| crystal | symmetry | system | theory | remark | magnetic moment per atom [μB/atom] |
|---|---|---|---|---|---|
| HfVS2Se2 | Cm | sheet, 2 layers | r2SCAN+D3(BJ)-ATM | - | 0.2 |
| intermetallic Ti$_2$VSn | - | (110) slab, ~12 Å thick, indexed on the ordered crystal's axes, outermost Sn replaced by Ge | DFT-PBEsol | - | 0.3 |
| (11-20)-oriented intermetallic CoAu$_2$AgIn surface | P3m1, no. 156 | film 8.7 angstroms in thickness | DFT (r2SCAN) | - | 0.4 |
| (10-10)-oriented intermetallic Ti$_2$FeAl$_3$ surface | P6$_3$/mmc, no. 194 | film 4.4 angstroms in thickness | DFT-PBEsol | - | 0.2 |
| BaScIrO$_6$ (barium scandium iridium oxide) | P312, no. 149 | (11-20) facet, film 5.3 angstroms in thickness | hybrid DFT (HSE06) | - | 0.0 |
| MgMnBi2S4Cl2 | C2/m | (010) surface, 3.8 Å film | hybrid DFT (HSE06) | not the ground state | 0.5 |
| TiTa$_2$Se$_4$ (titanium tantalum selenide) | C2/m, no. 12 | (0 1 0) facet, film 8.5 angstroms in thickness | hybrid DFT (HSE06) | - | 0.2 |
| intermetallic CoPd$_2$Ni$_5$ | Immm, no. 71 | - | DFT (r2SCAN) | - | 0.8 |
| (1 1 0)-oriented Heusler SnNi$_2$U surface | - | film 9.0 angstroms in thickness | DFT (r2SCAN) | - | 0.5 |
| Y$_6$MnAs$_2$ (yttrium manganese arsenide) | P-62m, no. 189 | (10-10) facet, film 13.5 angstroms in thickness | hybrid DFT (HSE06) | - | 0.1 |
| Cu$_2$BiF$_8$ (copper bismuth fluoride) | C2/m, no. 12 | - | SCAN+rVV10 | - | 0.3 |
| (11-20)-oriented intermetallic Co$_2$Cu$_5$ surface | R-3m, no. 166 | film 6.2 angstroms in thickness | DFT (r2SCAN) | - | 0.5 |
| (0 1 0)-oriented Fe$_2$Ca$_2$Ge$_2$N surface | C2/m, no. 12 | film 5.9 angstroms in thickness | DFT-PBEsol | - | 0.2 |
| intermetallic Ni$_5$AuInCo | Immm, no. 71 | - | hybrid DFT (HSE06) | - | 0.6 |
| Cr$_5$MgTe$_6$Se$_2$ | R3m, no. 160 | - | DFT (r2SCAN) | - | 1.1 |
| (10-11)-oriented intermetallic CoNi surface | P-3m1, no. 164 | film 8.2 angstroms in thickness | DFT (r2SCAN) | - | 1.3 |
| ZrFe$_3$B$_2$ (zirconium iron boride) | P6/mmm, no. 191 | - | hybrid DFT (HSE06) | - | 1.2 |
| Pb$_2$RuBiO$_6$ (lead ruthenium bismuth oxide) | P2$_1$/c, no. 14 | (0 0 1) facet, film 12.5 angstroms in thickness | r2SCAN+rVV10 | not the ground state | 0.3 |
| intermetallic FeRh$_2$Al$_8$ | - | (001) slab, ~11 Å thick, indexed on the ordered crystal's axes, outermost Al replaced by Si | HISS | - | 0.2 |
| intermetallic PtNi$_5$ | P4/mmm, no. 123 | - | r2SCAN+rVV10 | - | 0.7 |
| (1 0 0)-oriented intermetallic U$_2$Ir$_2$Sn surface | P4/mbm, no. 127 | film 7.6 angstroms in thickness | PBEsol+SOC | doubtful | 0.5 |
| intermetallic CrMoPt$_6$ | P-6m2, no. 187 | - | DFT (r2SCAN) | doubtful: two programs disagree under PBEsol | 0.4 |
| (1 1 1)-oriented L12 Pt$_3$Co surface | - | film 4.4 angstroms in thickness | DFT-PBEsol | - | 0.7 |
| Y$_2$CrMnO$_6$ (yttrium chromium manganese oxide) | P2$_1$/c, no. 14 | (0 1 0) facet, film 8.5 angstroms in thickness | HSEsol | not the ground state | 0.7 |